Computed values

Cu$_{4}$RbS$_{3}$ (space group P4/mmm), structure optimized with r2SCAN by r2SCAN + SOC + Boltzmann transport with a constant mean free path (remark: the same calculation in r2SCAN missed its lab check; so anisotropic that a polycrystal's value can lie far from the mean) => ordinary weak-field Hall coefficient at 295 K (negative if electron-like) (field along a) 11.4 ×10⁻¹⁰ m³/C, ordinary weak-field Hall coefficient at 295 K (negative if electron-like) (field along c) 7.29 ×10⁻¹⁰ m³/C, ordinary weak-field Hall coefficient at 295 K (negative if electron-like) (averaged over directions) 10.0 ×10⁻¹⁰ m³/C
anatase TiO2 with 1 La for Ti and 1 F for O in 16 formula units, lowest arrangement found, stress-free, space group Pm, the ideal anatase cell's axes a ≤ b by DFT (PBEsol) (remark: the same calculation in r2SCAN+rVV10 missed its lab check; the cell is polar, so this may be a frozen ferroelectric's response) => soft-mode frequency along a 232 cm-1, soft-mode frequency along b 238 cm-1, soft-mode frequency along c 298 cm-1, soft-mode share of the ionic permittivity along a 0.30, soft-mode share of the ionic permittivity along b 0.39, soft-mode share of the ionic permittivity along c 0.32
a-HfO$_{2}$ slab with 6.7 surface OH per nm², reaction MoO2Cl2 → MoO2Cl* + Cl* at a full inhibitor layer of trimethoxy(propyl)silane (bound by Si(nPr)(OMe)3 + H* → SiC5H13O2* + CH4O; 2.5 per nm²), cell footprint 1.19 nm², gas pressure set to 10 Pa by transition-state theory on HSE06-D3(BJ)//r2SCAN+rVV10 (remark: not checked against measurements; from a constrained structure, not a true saddle; in the adsorbed product the ligand only bridges to the surface; one patch of a glass that a learned potential made; the top may be a constrained point on the way into the layer; with estimated vibrations) => log10 of the reverse rate constant in s⁻¹ (400 °C) 4.7
O interstitial in amorphous In-Ga-Zn-O (In:Ga:Zn = 2:1:3), at a site where it rests at charge 0 as a peroxide ion, with O bonded to Ga at 1.91 Å, In at 2.38 Å, and O bonded to Zn at 2.01 Å, Zn at 2.02 Å, Zn at 2.15 Å by DD-PBE0 (remark: a learned potential made the glass; not checked against measurements, and a related check on crystals missed; a single hole may be bound too weakly; one site in one model; includes a lasting rearrangement of the glass) => transition level below conduction band (0/-1) 0.48 eV, transition level below conduction band (-1/-2) 1.76 eV, transition level above valence band (0/-1) 2.42 eV, transition level above valence band (-1/-2) 1.14 eV
scission of surface-bound IrO(CH$_{2}$CHCHCH$_{2}$) into surface-bound IrO and CH$_{2}$CHCHCH$_{2}$ on Ir(211) by rev-vdW-DF2 (remark: this method puts whole depositions too far uphill) => reaction energy (each species adsorbed separately) -0.78 eV
InGaZnO4 (space group P2/m), Mn on Ga's site, with its cations ordered, net spin 3 μB at charge +1 and 4 μB at charge 0 by HISS + one-dimensional multiphonon theory with HSE06 coupling (remark: other routes probably dominate; such values missed their lab check badly, and real capture can be far faster) => direct multiphonon capture cross-section at 300 K (electron capture at charge +1) 7.6e-19 cm², direct multiphonon capture cross-section at 300 K (hole capture at charge 0) 1.8e-17 cm²
5-layer stack of BN in Ab Ca Ac Ba Ab stacking, stacking order: bottom → top, anions: uppercase by r2SCAN+rVV10 (remark: not checked against measurements) => mean electrostatic potential at layer 5's atoms minus layer 4's (from the bottom) -27.0 mV, electron transfer upward from layer 4 to layer 5 0.14 ×10¹² cm⁻²
gas-phase conversion of SiH$_{2}$I$_{2}$ to SiHI$_{2}$OCH$_{3}$ via protonolysis by CH$_{3}$OH with release of H$_{2}$ by ωB97X-D3(BJ) => Si-O distance (new bond in the first product) 1.62 Å, Si-O Mayer bond order (new bond in the first product) 1.27, Hirshfeld charge on the Si in the first product 0.32 e, H-H distance (new bond in the second product) 0.76 Å, H-H Mayer bond order (new bond in the second product) 1.00
Li$_{7}$Ge$_{2}$ (space group Cmmm), after r2SCAN structural relaxation, unit cell with c < a < b by HSE06 + Boltzmann transport with a constant relaxation time (remark: the same calculation in r2SCAN missed its lab check on Hall coefficients for a constant mean free path; so anisotropic that a polycrystal's value can lie far from the mean) => ordinary weak-field Hall coefficient at 295 K (negative if electron-like) (field along a) -7.65 ×10⁻¹⁰ m³/C, ordinary weak-field Hall coefficient at 295 K (negative if electron-like) (field along b) 1.97 ×10⁻¹⁰ m³/C, ordinary weak-field Hall coefficient at 295 K (negative if electron-like) (field along c) -3.29 ×10⁻¹⁰ m³/C, ordinary weak-field Hall coefficient at 295 K (negative if electron-like) (averaged over directions) -2.99 ×10⁻¹⁰ m³/C
H-covered Si(001)-2×1, with its top layer of Ge, reaction H* + H* → H2(g) (recombinative desorption) with one atom from each of two neighbouring top atoms that aren't dimerised (GeH-H and GeH-H), surface supercell of 2.36 nm² by transition-state theory on rev-vdW-DF2//r2SCAN+rVV10 (remark: r2SCAN+rVV10 missed its lab check on barriers; a lower path may exist) => log10 of the rate constant of crossing the barrier in s⁻¹ (400 °C) -0.1, log10 of the rate constant of crossing the barrier in s⁻¹ (600 °C) 3.2, log10 of the rate constant of crossing the barrier in s⁻¹ (800 °C) 5.3, log10 of the rate constant of crossing the barrier in s⁻¹ (1000 °C) 6.7
amorphous In-Zn oxide (In:Zn = 2:1), In atom (neighbours O at 2.07, 2.08, 2.23, 2.25, 2.43 and 2.59 Å; nearest metal In at 3.29 Å; 5.42 Å from the defect) at an O vacancy (charge +1; the missing O was bonded to 3 In; nearest metals In at 1.8 Å, In at 2.3 Å, In at 3.4 Å, In at 3.6 Å and In at 3.7 Å) by LAK on r2SCAN geometries (remark: not checked against measurements; a learned potential made the glass; it may ionize in a larger cell; the isotropic part lacks core polarization; this form is never the stable one in HSE06) => isotropic ¹¹⁵In hyperfine coupling 87.0 MHz, principal ¹¹⁵In hyperfine value (smallest in size) 83.0 MHz, principal ¹¹⁵In hyperfine value (middle in size) 84.0 MHz, principal ¹¹⁵In hyperfine value (largest in size) 95.0 MHz
gaseous TiCl(NH3)⁺, triplet, cation of: amminechlorotitanium by B2GP-PLYP-D3(BJ)//ωB97X-D3(BJ) (remark: the singlet is spin-contaminated, so the true gap is probably about twice this) => electronic energy of the singlet relative to the triplet 0.43 eV
the gas-phase ligand exchange SiH2I2 + SiH3N(CH3)2 → SiHI2N(CH3)2 + SiH4 by PBE0-D3(BJ)//ωB97X-D3(BJ) (remark: not checked against measurements) => reaction enthalpy at 298 K -29.2 kJ/mol
gas-phase reaction MgPhCl → MgCl + Ph by ωB97M(2)//PBE0-D3(BJ) (remark: not checked against measurements) => bond dissociation enthalpy at 298 K 298.4 kJ/mol
amorphous SiO$_{2}$ slab terminated with OH at an areal density of 4.1 nm⁻², etch step (*O)3SiF + MeOH(g) → (*O)2SiF(OCH3) + *OH (MeOH breaking the Si-O back bond), central Si with r(Si–F) = 1.58 Å and r(Si–O) = 1.60, 1.61, 1.63 Å before reaction, scissile bond 1.63 Å, A$_{cell}$ = 1.45 nm² by transition-state theory on HSE06-D3(BJ)//r2SCAN+rVV10 with a CCSD(T) cluster correction (remark: r2SCAN+rVV10 missed its lab check on barriers; one patch of a glass that a learned potential made; one site of one small amorphous model; the reference surface relaxed to a lower form; the surface is metastable, as it has a lower form) => log10 of the rate of crossing the barrier in s⁻¹ (from the gas at 1 Torr, per free site, 25 °C) -14.8, log10 of the rate of crossing the barrier in s⁻¹ (from the gas at 1 Torr, per free site, 250 °C) -7.9, log10 of the rate of crossing the barrier in s⁻¹ (from the gas at 1 Torr, per free site, 600 °C) -4.1, log10 of the rate constant of crossing the barrier in s⁻¹ (from the adsorbed state, 25 °C) -12.7, log10 of the rate constant of crossing the barrier in s⁻¹ (from the adsorbed state, 250 °C) -2.0, log10 of the rate constant of crossing the barrier in s⁻¹ (from the adsorbed state, 600 °C) 3.8
chlorine-assisted abstraction H$_{2}$O* + Cl* → HCl* + OH* on Rh(111) precovered with 6.0 Cl per nm², A = 1.01 nm² by optB88-vdW//rev-vdW-DF2 (remark: the same calculation in rev-vdW-DF2 missed its lab check on clean surfaces' barriers; the barrier may be too high, as the path starts above the reactants' lowest state; the clean surface's value is doubtful) => energy of the transition state less that on the clean surface, both relative to the gas 0.40 eV
reaction [Ge(OH)$_{5}$]⁻ + C$_{4}$H$_{6}$O$_{6}$ ⇌ [Ge(C$_{4}$H$_{4}$O$_{6}$)(OH)$_{3}$(H$_{2}$O)]⁻ + H$_{2}$O in aqueous solution, ligand, in any protonation state: L-tartrate by ωB97M-V/SMD//B3LYP-D4 with 12 explicit outer waters (remark: not checked against measurements, and ωB97M-V/SMD's mean absolute error on binding constants is 1.8 log units) => log10 of the equilibrium constant at 25 °C 11.9, standard Gibbs energy of reaction at 25 °C -67.8 kJ/mol
wurtzite Al$_{0.75}$Sc$_{0.25}$N containing 25 at.% gallium relative to total cations, cell and ions relaxed to zero stress, one Al$_{24}$Sc$_{12}$Ga$_{12}$N$_{48}$ SQS cell, single ferroelectric domain by DFT (PBEsol) (remark: not checked against measurements) => elastic constant C11 303 GPa, elastic constant C12 141 GPa, elastic constant C13 123 GPa, elastic constant C33 243 GPa, elastic constant C44 89 GPa
a-In–Ga–Zn–O with cation ratio In:Ga:Zn = 1:2:1, Ga atom (neighbours O at 1.81, 1.81 and 1.85 Å; H at 1.71 Å; nearest metal Ga at 3.09 Å; 1.71 Å from the defect) at interstitial H (charge 0; as H on metal; nearest metals Ga at 1.7 Å, Ga at 2.7 Å, In at 2.9 Å, Ga at 3.0 Å and Ga at 3.1 Å) by LAK on r2SCAN geometries (remark: a learned potential made the glass; this form is never the stable one in HSE06) => net s spin on the atom (in its PAW sphere) -0.013 electrons, net p spin on the atom (in its PAW sphere) 0.035 electrons, net d spin on the atom (in its PAW sphere) 0.033 electrons
the gas-phase ion-pair formation e⁻ + CoI(CO) → CoI⁻ + CO⁺ + e⁻ by B2GP-PLYP-D3(BJ)//ωB97X-D3(BJ) (remark: not checked against measurements; a ground state's spin is unsure) => thermochemical threshold energy at 0 K 14.94 eV
bixbyite In$_{2}$O$_{3}$, Zr-for-In substitution, In site with C2 symmetry, charge state +1, free-carrier scattering neglected, defect concentration 1 × 10²⁰ cm⁻³ by PBEsol (partly with r2SCAN force constants) + T-matrix and Boltzmann transport (remark: the same calculation in r2SCAN missed its lab check on dopants that give free carriers) => lattice thermal conductivity at 300 K (with only the defect's mass change) 12.7 W/(m K)
clean (100)-oriented TiN surface, MoO2Br2 adsorbed on a full inhibitor layer of acetylacetone (enol) (bound by Hacac → C5H7O2* + ½ H2; 3.4 per nm²), supercell area of 1.78 nm² by optB88-vdW//r2SCAN+rVV10 (remark: not checked against measurements; its electronic state is in doubt; the adsorbed precursor is ionized, so this holds only at about one per cell) => molecular adsorption energy (negative if bound) -1.11 eV
ZrF$_{2}$(NH$_{2}$) → ZrF$_{2}$ + NH$_{2}$ (gas phase) by B2GP-PLYP-D3(BJ)//ωB97X-D3(BJ) (remark: not checked against measurements; a ground state's spin is unsure) => bond dissociation energy at 0 K 4.63 eV
interstitial B at the Σ3 (111)[1-10] symmetric tilt grain boundary in fluorite NiSi2, most stable site, one solute atom per 0.88 nm² by DFT (r2SCAN) => shortest B-Ni distance from the solute 1.94 Å, shortest B-Si distance from the solute 2.53 Å, Bader charge of the B solute -0.15 e, Voronoi volume of the B solute 13.9 Å³